| formula | space group | system | functional | remark | result |
|---|---|---|---|---|---|
| TaSi₂ | #180 | Pd_Si, chemical-potential range limited by precipitation of the pure elements or by vacancies forming spontaneously, without other compounds as competing phases | optB86b-vdW on r2SCAN geometries | not checked against measurements | defect formation energy of dissolved Pd, Ta-rich chemical potentials, bulk Pd reference -0.09 eV; defect formation energy of dissolved Pd, Si-rich chemical potentials, bulk Pd reference 0.59 eV |
| IrSi | Pnma | Cr on Ir's site, rich limits set by the pure elements or spontaneous vacancies, ignoring other compounds | r2SCAN | not checked against measurements | defect formation energy of dissolved Cr, Ir-rich chemical potentials, bulk Cr reference 0.97 eV; defect formation energy of dissolved Cr, Si-rich chemical potentials, bulk Cr reference -0.49 eV |
| TiTaN₂ | #141 | Pt_Ti, chemically ordered alloy | optB86b-vdW on r2SCAN geometries | not checked against measurements | heat of solution of platinum (references: bulk Pt and bulk Ti) 6.23 eV |
| TaN | #189 | Mn_N, chemical-potential range limited by precipitation of the pure elements or by vacancies forming spontaneously, without other compounds as competing phases | optB86b-vdW on r2SCAN geometries | not checked against measurements; may not be converged with the cell's size | defect formation energy of dissolved Mn, Ta-rich chemical potentials, bulk Mn reference 4.10 eV; defect formation energy of dissolved Mn, N-rich chemical potentials, bulk Mn reference 6.78 eV |